Computed values

OsAl intermetallic (Pm-3m), manganese impurity atoms dissolved, rich limits set by the pure elements or spontaneous vacancies, ignoring other compounds by r²SCAN (remark: this method missed its lab check) => equilibrium activation energy of diffusion by Al vacancies, from its most stable site (Os-rich) 7.23 eV, equilibrium activation energy of diffusion by Al vacancies, from its most stable site (Al-rich) 9.67 eV